First-principles data

## Ga3NPAs in P3m1
PET-OMat-S (machine-learned potential) results
shear modulus (Hill average): 41.98 GPa
Young's modulus (Hill average): 107.2 GPa
elastic constant C11: 130.4 GPa
elastic constant C12: 54.07 GPa
elastic constant C13: 45.31 GPa
elastic constant C33: 175.8 GPa

## BiSb3Se2Te4 in Cm, +0.75% uniaxial strain along [010]
PBE+D3(BJ) results
energy relative to the unstrained cell: 0.287 meV/atom
uniaxial stress, positive in tension: 0.418 GPa

## monoclinic ordered Si0.5Ge0.5 in #6
PW91 results
remark: doubtful
mean electron effective mass: 0.13 electron masses

## rhombohedral ordered LiCl0.5Br0.5 in #166, under +2.25% shear between [1-100] and [0001]
DFT-LDA results
energy relative to the unstrained cell: 0.678 meV/atom
shear stress: 0.558 GPa